Calculated properties

Calculations on Cu on Zn's site next to interstitial H in wurtzite ZnO (P63mc) with HSE06 hybrid DFT (remark: shallow levels aren't counted) yield a most positive stable net charge of 1 e and a most negative stable charge state of 0 e.
With r2SCAN meta-GGA, we obtain for the (001) facet of BaCoN3 (No. 12) (N-terminated, with N beneath) an average surface stress (f_xx + f_yy)/2 (positive in tension) of -0.1 N/m.
With r2SCAN meta-GGA, we obtain for the (112) facet of ordered Mg0.5Hg0.5S (No. 115) (MgHgS2-terminated, with MgHgS2 beneath, from the bulk band edges) an EA of 4.7 eV.
With DD-RSH-CAM, we obtain for an O vacancy (V_O) in AgCuGa2O4 (No. 187) (at (x, y, z) = (0, 0, 0.18), Wyckoff 2g) (remark: further charges may be stable) a (2+/+) defect level above the top of the valence band of 0.41 eV, a (2+/+) defect level below the bottom of the conduction band of 1.87 eV, a (+/0) defect level above the top of the valence band of 0.98 eV and a (+/0) defect level below the bottom of the conduction band of 1.30 eV.